Simulation summary

Crystal & Symmetry & Theory & CBM effective mass [m₀] \\
\hline
SrCaHfSnO6 & F-43m & revTPSS & 0.35 \\